Computed values

[optB86b-vdW] TaW6 (I4/mmm, tetragonal), (101) face, 9.4 Å film (remark: doubtful: it includes the strain energy of another functional's geometry): surface energy = 4.27 J m⁻²
[HSE06 hybrid DFT] Cs2PdSb2 (Cmcm): computed minimum direct band gap = 1.528 eV